Simulation summary

Task: estimate the r2SCAN meta-GGA result for cubic Ir-Zn compound IrZn7 (Fm-3m).
Answer: mean atomic volume 14 A^3/atom

Q: What does r²SCAN+U give for KLiCeBr5 (C2/c)?
A: The mean atomic volume is 36 A^3/atom.